Computed values

* tetragonal CaFe₄Si₆ (space group I-42m): r²SCAN hole effective mass in the ab plane 2.3 m₀, hole effective mass along [001] 1.8 m₀
* triclinic BaY₃F₁₁ (space group P-1): r²SCAN E_hull 48 meV atom⁻¹, crystal binding energy relative to isolated atoms 6.00 eV atom⁻¹, ρ 5.02 g/cc
* orthorhombic C₇H₃NO₄Zn (space group Pna2₁): r2SCAN+rVV10 density of states effective mass for electrons 8.6 m₀, electron effective density of states (Nc) at 300 K 6.3e+20 per cm³, splitting between the lowest and second-lowest conduction bands 0.00 eV, hole effective mass m_h* 4.7 m₀, density-of-states mass m_d* for holes 10 m₀, 300 K effective density of valence-band states N_V 8.3e+20 per cm³
* orthorhombic SrZn₂O₃ (space group Immm): r2SCAN shifted to the HSE06 gap static refractive index n(0) 1.95, electronic contribution to the dielectric constant 3.79, n(589 nm) 1.99, birefringence in the long-wavelength limit 0.035, birefringence (λ = 589 nm) 0.037, Abbe number 29
* rhombohedral Ta₂O₃(SeO₄)₂ (space group R-3m): r2SCAN+rVV10 elastic modulus c11 199 GPa, elastic modulus c12 69.8 GPa, elastic modulus c13 36.0 GPa, elastic modulus c33 53.9 GPa, elastic modulus c44 41.4 GPa, elastic modulus c14 13.2 GPa
* rhombohedral Cs₂CdU₃S₈ (space group R3m): r2SCAN+rVV10 m_e* 2.80 m₀
* monoclinic AgCo(SeO₄)₂ (space group C2/m): HSE highest Co on-site moment magnitude within atom-centered spheres 2.62 μ_B, highest Ag on-site moment magnitude within atom-centered spheres 0.53 μ_B
* Zr6Nb2O17 (space group C2): r2SCAN shifted to the HSE06 gap direct absorption onset at α = 1 μm⁻¹ 4.67 eV, calculated absorption onset energy minus bandgap 0.21 eV, direct absorption onset at α = 10 μm⁻¹ 5.02 eV, α_direct at λ = 589 nm 0.00 per μm, ideal solar cell efficiency η (thickness L = 0.5 μm, direct absorption) 0.0 %
* orthorhombic Fe₃Pd₅ (space group Cmmm): r²SCAN compression modulus 180 GPa
* hexagonal LaPd₂Bi (space group P6₃/mmc): HSE calculated band gap with SOC 0.00 eV
* monoclinic AcBeBrF₄ (space group C2/m): r2SCAN shifted to the HSE06 gap refractive index n_b at 589 nm 1.58, RI at 589 nm (14° from the c axis) 1.63, refractive index at 589 nm in a direction 27° from the a axis 1.68
* monoclinic AlVO₄ (space group C2/m): r²SCAN mean Bader charge on aluminum atoms 2.60 e, mean Bader charge on vanadium atoms 2.35 e, mean Bader charge on oxygen atoms -1.24 e
* monoclinic Au₈Al₂Bi (space group C2/m): r²SCAN Au 5d contribution to N(E_F) in states per eV per Au atom 0.071, Al 3p contribution to N(E_F) in states per eV per Al atom 0.28, Bi 6s contribution to N(E_F) in states per eV per Bi atom 0.023, Bi 6p contribution to N(E_F) in states per eV per Bi atom 0.53
* monoclinic Ni₆Ir₂Si (space group C2/m): r²SCAN avg. Bader vol. (Ni) 10.3 Å^3, avg. Bader vol. (Ir) 16.6 Å^3, avg. Bader vol. (Si) 9.0 Å^3
* monoclinic Pd₂InGe (space group P2₁/m): r²SCAN shear elastic modulus 29.5 GPa, modulus of elasticity 81.6 GPa, lateral contraction ratio ν 0.38, ρ 9.14 g/cc, bulk modulus 114 GPa, universal elastic anisotropy (A_U) 2.6
* Gd2PCl2 (space group P-3m1): r2SCAN+rVV10 electric field gradient (EFG) V_zz at gadolinium nuclei 1.93 ×10²¹ V/m², electric field gradient asymmetry η at the gadolinium nucleus 0.22, size of the Gd NMR quadrupolar coupling C_Q 59.2 MHz, highest zero-field quadrupole resonance frequency of the Gd nuclei 29.8 MHz, electric field gradient (EFG) V_zz at phosphorus nuclei 0.36 ×10²¹ V/m², electric field gradient asymmetry η at the phosphorus nucleus 0.33